Calculated properties

Measurements on SiO2 (quartz, P3121) find a mean surface energy of 0.78 J/m² (powder). Within PBEsol, the alpha-quartz SiO$_2$ (0001) surface (7.3 Å thick film) is found to have a surface energy of 2.4 J/m².
Within PBE, In substituting for Zn in CdZnTe2 (P-4m2) (under -2% of biaxial strain in the (001) plane, 12.5% In) (remark: doubtful: the moment doesn't fit the electron count, so bands are partly filled on this k-mesh) is found to have a net spin moment of the cell of 0.827 μB and a largest spin moment on one atom of 0.156 μB.
A neutral vacancy on the O sublattice (V$_{O}$) in rutile RuO$_2$ (simulation box of 24 atoms) was studied in PBEsol, where its density of states within about 0.4 eV of the Fermi level equals 0.700 states/eV per atom.
Within PBE, Mn substituting for Ti in ZrTiH2 (Pmmm) (1 in 8) is found to have a density of states within about 0.4 eV of the Fermi level of 0.581 states/eV per atom, a spin polarisation near the Fermi level of -2.43 %, a net spin moment of the cell of 3.171 μB and a largest spin moment on one atom of 3.081 μB.
Within PBEsol, a film, in (100) orientation, of HfO$_2$ (~8 Å thick, outermost O replaced by Se) is found to have an ionization potential of 5.7 eV.
Within PBEsol, a (100) film of Al2O3 (about 12 Å thick, with Ga for the outermost Al) is found to have a calculated band gap of 3.7 eV.
Within PBEsol, a neutral Zn vacancy in CdZnAsCl (R3m) (28-atom cell) (remark: doubtful) is found to have a net spin moment of the cell of 0.113 μB and a largest spin moment on one atom of 0.012 μB.
the beta-TaNO (001) surface (#14) (5.1 Å thick film) was studied in PBEsol, where its surface energy equals 1.7 J/m².